Compound & Space group & Case & Functional & Remark & Result \\
\hline
polar orthorhombic (Pca21) HfO2 & - & clamped to the polar phase's (001) plane at -1% biaxial strain, in its own lowest orientation & r²SCAN+rVV10 & not checked against measurements & ΔE relative to the polar Pca2_1 film 0.0 meV per formula unit \\
gaseous SiMe2(OEt) & - & name: ethoxodimethylsilicon & CCSD(T)//ωB97X-D3(BJ) & not checked against measurements & vertical ionization potential 7.15 eV; adiabatic IE 5.91 eV; vertical electron affinity 0.39 eV; EA (adiabatic) 1.02 eV; VDE of the anion 1.65 eV \\
gaseous GaMe2(NiPr2) & - & name: (diisopropylamido)dimethylgallium & ωB97M-V//ωB97X-D3(BJ) & the ion is at best metastable & proportion of Ga 4p character in the extra electron's orbital in the optimised anion structure 45 %; proportion of Ga 4s character in the extra electron's orbital in the optimised anion structure 16 %; proportion of C 2p character in the extra electron's orbital in the optimised anion structure 8 %; proportion of N 2p character in the extra electron's orbital in the optimised anion structure 8 %; proportion of H 1s character in the extra electron's orbital in the optimised anion structure 6 %; proportion of C 2s character in the extra electron's orbital in the optimised anion structure 4 % \\
elementary step cyclo[C(CH$_{2}$CH$_{3}$)(O)CHCHCHCH]* → (EtCp)* + O* over Ru(10$\bar{1}$5) & - & - & RPBE//rev-vdW-DF2 & not checked against measurements & ΔE of reaction with adsorbates at infinite separation -1.57 eV \\
interstitial H near SiO$_{2}$ on the (0001) and (000-1) faces of 4H-SiC & - & 2.0 Å into the amorphous SiO2 from interface 2, the C face, (000-1), of 4H-SiC against SiO2, bonded to 1 O at charge +1, bonded to 1 C at charge -1 & TASK & one site in one model; the H stays a proton, with its electrons on the stack's own atoms; its depth differs with its charge; the same calculation in HSE06 missed its lab check & effective U for charge state 0 0.21 eV \\
breaking of the Si-Si dimer bond of SiF-Si by HF$_{2}$⁻ in aqueous solution (silicon modeled as a nine-atom Si(100) cage, terminated with H) & - & associative pathway, 3 additional explicit waters, etchant concentration 1 mol/L & ωB97M-V/C-PCM//B3LYP-D4 & this method missed its lab check & Gibbs free energy of the reactant complex relative to the separated reactants at 25 °C 36.4 kJ mol⁻¹; Gibbs free energy of the first transition state (Si-F bond formation) relative to the separated reactants at 25 °C 44.2 kJ mol⁻¹; G$_{rel}$ of the 1st intermediate (adduct, T = 25 °C, referenced to separated reactants) 33.2 kJ mol⁻¹; Gibbs free energy of TS2 (Si–Si bond cleavage) relative to the separated reactants at 25 °C 40.0 kJ mol⁻¹; second-intermediate free energy referenced to the free reactants (bond broken, entering group bonded to the centre, 25 °C) 33.7 kJ mol⁻¹; ΔG of TS3 vs. separated reactants (Si-O bond forming, 2 H transfers, 25 °C) 56.1 kJ mol⁻¹ \\
gas-phase ion-pair formation e⁻ + SiH2(nPr) → SiH2⁻ + nPr⁺ (rearranged) + e⁻ & - & - & PBE0-D3(BJ)//ωB97X-D3(BJ) & not checked against measurements & thermodynamic threshold (T = 0 K) 8.71 eV \\
decomposition of adsorbed CCHO to adsorbed HCO and adsorbed atomic carbon on the Ir(111) surface & - & - & harmonic transition-state theory on RPBE//rev-vdW-DF2 & - & log10 of the forward rate constant in s⁻¹ at 200 °C 1.5; log10 of the forward rate constant in s⁻¹ at 300 °C 3.3; log10 of the forward rate constant in s⁻¹ at 400 °C 4.5; log10 of the backward rate constant in site⁻¹ s⁻¹ at 300 °C and unit coverages 5.8 \\
gas-phase silylation Ti(N(CH3)2)3Cp + SiH4 → Ti(N(CH3)2)3(SiH3) + CpH & - & - & PBE0-D3(BJ)//ωB97X-D3(BJ) & not checked against measurements & ΔH‡ (298 K, singlet path, vs. separated reactants) 210.4 kJ mol⁻¹ \\
clean Mo(110) & - & reaction MoCl5 → MoCl4* + Cl* at a full inhibitor layer of benzenethiol (bound by PhSH → C6H5* + S* + ½ H2; 2.0 per nm²), less one molecule per cell,, 1.54 nm² surface unit cell, gas-phase pressure of 10 Pa & transition-state theory on r²SCAN+rVV10 & not checked against measurements; from a constrained structure, not a true saddle; other bonds change too; with estimated vibrations & log10(k_−1/s⁻¹) for the reverse step at 400 °C 10.5 \\
orthorhombic NiSi & Pnma & gold diffusion via vacancies, Si-substitutional, in a pair with V_Si, axes chosen so that c > a > b, rich limits at Δμ$_{i}$ = 0 or zero vacancy formation energy, whichever is reached first, without other compounds & DFT-r2SCAN & this method missed its lab check; diffusion in real samples may be far faster & activation energy of diffusion with equilibrium vacancies, Ni-rich 2.10 eV; activation energy of diffusion with equilibrium vacancies, Si-rich 3.05 eV \\
orthorhombic TiSi$_{2}$ & Fddd & freestanding 1.07-nm-thick (001)-oriented thin film, lattice parameters ordered a < b < c, thickness 5 atomic layers, top face covered with an ordered layer of adsorbed fluorine at 5.1 atoms/nm², [1$\bar{1}$0] transport at 300 K & RPBE on rescaled r²SCAN geometries & not checked against measurements & width-normalised Sharvin conductance G$_{Sh}$/W 4.55 G₀/nm; Sharvin conductance per unit area 0.327 ×10¹⁵ S/m²; (G$_{bal}$/A)/(G$_{bal}$/A)_bulk 0.534; σ/σ$_{bulk}$ (same constant τ) 0.348 \\
cubic Au & Fm$\bar{3}$m & substitutional Bi on the Au site at the (111) intrinsic stacking fault, ΔE = E(site) − E(bulk site) & RPBE on rescaled r²SCAN geometries (VASP) & not checked against measurements & site energy at 1.2 Å from the fault center (hexagonal stacking) -0.101 eV; site energy at 3.6 Å from the fault center (cubic stacking) -0.043 eV \\
bare CoSi2(111), ending in a Si-Co-Si trilayer & - & Si atom (in SiH3; bonded to 3 H, and to Co and Si of the surface) of reacted SiH3Cl (split into SiH3 (on Co and Si) and Cl (on Co and Si)), coverage 0.91 per nm² & r²SCAN ΔSCF on r²SCAN+rVV10 geometries & not checked against measurements; other products may be lower & Si 2p3/2 binding energy plus the adsorbate-free surface's work function, minus the 2p3/2 binding energy of Si bonded to 3 H and Cl in gaseous SiH$_{3}$Cl -2.83 eV; initial-state part of the Si 2p3/2 shift (relative to Si bonded to 3 H and Cl in gaseous SiH3Cl, after adding the adsorbate-free surface's work function) 0.50 eV; final-state (screening) part of the Si 2p3/2 shift (relative to Si bonded to 3 H and Cl in gaseous SiH3Cl, after adding the adsorbate-free surface's work function) -3.33 eV \\
single Sb atom on free-standing ML 1H-WSe$_{2}$ with a pair of nearest-neighbour vacant Se columns & - & - & HSE06+rVV10 on r²SCAN+rVV10 geometries & not checked against measurements; leaving the opening costs more & activation energy for penetration of the sheet from the site where it lands 1.25 eV \\
Cu interstitial in a-WO$_{3}$ & - & charge state q = +2, lowest-energy site per supercell, averaged over supercells & DFT-r2SCAN & this method missed its lab check; a learned potential made the glass & distance from Cu to its nearest neighbor 1.85 Å \\